First-principles data

monoclinic Mg₂AgZn₆ (space group C2/m) by DFT (r2SCAN) → mean Mg Bader volume 6.8 Å3, mean Ag Bader volume 28.3 Å3, mean Zn Bader volume 17.3 Å3